SnV2Br6 (P-1) by HSE06 hybrid DFT → theoretical bandgap 2.73 eV